Simulation summary

1. magnesium aluminium oxide spinel (space group Fd-3m), point defect W_Mg: HSE distance from the W atom to its nearest neighbour, O (charge +4) 1.77 Å, displacement of the W atom from the lattice site (charge +4) 0.00 Å, distance from the W atom to its nearest neighbour, O (charge +3) 1.83 Å, displacement of the W atom from the lattice site (charge +3) 0.01 Å, distance from the W atom to its nearest neighbour, O (charge +2) 1.90 Å, displacement of the W atom from the lattice site (charge +2) 0.01 Å